With r2SCAN+D3(BJ)-ATM, we obtain for Bi(Cu) in chalcopyrite CuBSe2 (1 in every 10 substituted) a ΔE_sub of 4.39 eV.
Calculations on a (0001)-oriented rhombohedral GeSi5 surface (space group R32) (d_slab = 12.7 Å, hydrogen termination) with HSE06 yield a calculated min. direct gap of 1.784 eV and an E_surf with the bulk solid and H2 molecules as reference states of 0.130 J/m².
With r2SCAN, we obtain for B(C) in tetragonal Ge6Si3C (space group I-4m2) (1 in every 5 substituted) a ΔE_sub of -1.39 eV.
With r2SCAN+SOC, we obtain for monoclinic CsBiN (space group C2/m) an electronic density of states near the Fermi level (within about 0.2 eV) of 0.550 states/eV per atom.
Calculations on Vac(C)[0] (next to 4 Hf and 2 V) in triclinic VHf4TaC6 (space group P1) (36 atoms/cell) with r2SCAN yield an avg. 1NN radial relaxation around the defect (+ outward, − inward) of 0.137 Å and a displacement d_max of the most displaced host atom of 0.250 Å.
With r2SCAN+SOC, we obtain for a neutral Te vacancy (site 2 of 5) in MgHg4Te5 (space group Cm) (30-atom cell, from the pure elements) (remark: doubtful: it includes the strain energy of another functional's geometry) a formation enthalpy of 1.44 eV.
Calculations on W substituting for Ti in ilmenite NiTiO3 (space group R-3) (1 in 8) with PBEsol (remark: not the ground state) yield a net spin magnetisation per cell of 14 μB and a largest on-site spin moment of 1.469 μB.
Calculations on Al(Zn) (3-fold site) in monoclinic Y2Zn5Si (space group P21/m) (1 in every 20 substituted) with r2SCAN+SOC (remark: doubtful: it includes the strain energy of another functional's geometry) yield a ΔE_sub of -0.18 eV.
Calculations on Cu(i)[0] in trigonal LiRaFeF6 (space group P312) (27 atoms/cell) with r2SCAN+rVV10 yield a calculated largest gap near E_F of 0.669 eV and a calculated energy gap between occupied and unoccupied states of 0.000 eV.
With PBEsol, we obtain for a (10-10)-oriented hexagonal Ta2RuFe3 surface (space group P63/mmc) (4.1 Å slab) a work function of 4.38 eV.
Calculations on a (101)-oriented tetragonal Ba4SrZn5 surface (space group P4/mmm) (11.6 Å slab) with PBEsol yield an E_surf of 0.68 J/m².
Calculations on O(N) in trigonal LaVN2 (space group P31) (1 in every 18 substituted) with r2SCAN+rVV10 yield an electronic density of states near the Fermi level (within about 0.4 eV) of 0.606 states/eV per atom.
Calculations on a (001)-oriented tetragonal Ti4Pd4Zn surface (space group I4/mmm) (7.6 Å slab) with MS0 yield an electronic density of states near the Fermi level (within about 0.2 eV) of 1.003 states/eV per atom.
Calculations on As(Te) (site 2 of 2) in trigonal W2S2SeTe (space group P3m1) (1 in every 6 substituted) with r2SCAN+rVV10 yield an a-axis lattice constant of 3.261 Å, a unit-cell parameter c of 26.32 Å, a ⟨d⟩ from the doped site to its 3 NNs of 2.549 Å and an atomic volume change ΔΩ/Ω_0 of -1.159 %.
With r2SCAN+D3(BJ)-ATM, we obtain for a (001)-oriented tetragonal YCu4 surface (space group I4/mmm) (4.4 Å slab) (remark: doubtful) an electronic density of states near the Fermi level (within about 0.2 eV) of 0.598 states/eV per atom.
With r2SCAN, we obtain for the (110) surface of CaLa4Au5 (space group P4/mmm) (10.4 Å film) a work function of 2.81 eV.
Calculations on cubic Ca2Rh (space group Fm-3m) with optB86b-vdW yield a calculated band gap E_g of 0.00 eV.
Calculations on W(Ti) (site 3 of 3) in monoclinic MgTi5N6 (space group C2/m) (1 in every 15 substituted) with r2SCAN yield an a-axis lattice constant of 5.183 Å, a b of 8.989 Å, a unit-cell parameter c of 5.200 Å, a ⟨d⟩ from the doped site to its 6 NNs of 2.142 Å and an atomic volume change ΔΩ/Ω_0 of 0.268 %.
With rMS-RPBEl, we obtain for a (001)-oriented monoclinic Mg2GaAl2 surface (space group P2/m) (13.8 Å slab) an electronic density of states near the Fermi level (within about 0.2 eV) of 0.511 states/eV per atom.
With LDA, we obtain for trigonal W2Mo3AlN6 (space group P3m1) an electronic density of states near the Fermi level (within about 0.4 eV) of 0.578 states/eV per atom.
Calculations on the (110) surface of V2Pd3 (space group I4/mmm) (3.8 Å film) with HISS yield an electronic density of states near the Fermi level (within about 0.2 eV) of 0.684 states/eV per atom.
With r2SCAN, we obtain for a (11-20)-oriented hexagonal Sc2SbTe surface (space group P63/mmc) (10.2 Å slab) an electronic density of states near the Fermi level (within about 0.2 eV) of 0.562 states/eV per atom.
With HSE06, we obtain for a (10-10)-oriented hexagonal Pd6Sb2P surface (space group P-62m) (12.0 Å slab) a calculated band gap E_g of 0.00 eV.
Calculations on V(Na)[0] (7-fold site) in orthorhombic Na2PtTe2 (space group Cmc21) (30-atom host supercell, chemical potentials taken from the elemental phases) with PET-MAD-S 1.6+D3(BJ) (machine-learned potential) yield a formation enthalpy of 2.04 eV.